First-principles data

| crystal | symmetry | theory | magnetic moment [μB/atom] |
|---|---|---|---|
| orthorhombic Au2BrCl | Cmm2, no. 35 | r2SCAN+rVV10 | 0.0 |
| orthorhombic In5P3S3 | Pmm2, no. 25 | r2SCAN+rVV10 | 0.0 |